{"compound": "fluorinated m-ZrO2(-111) with 18.0 F/nm²", "system": "reaction Zr(TMEDA)* + 4 F* → Zr vacancy + ZrF4(TMEDA)(g) (TMEDA = tetramethylethylenediamine) at a top Zr atom (originally bonded to 6 F; already out on the surface, 6.4 Å from its lattice site), on a reconstructed surface, cell area 1.33 nm²", "method": "HSE06-D3(BJ)//r²SCAN+rVV10", "remark": "not checked against measurements; the surface has many rebuilt forms, and lower ones may exist; the surface is metastable, as it has a lower form", "etch product desorption energy [eV]": 3.12}